DFT results

## Ag2SnSe2Te in Cmc2_1, pressurized to 0.5 GPa
HSE06 results
theoretical Eg (direct): 0.690 eV

## Zn7S3Se4 in Imm2, under biaxial strain of +0.5% in the (001) plane
HSE06 results
theoretical energy gap: 2.58 eV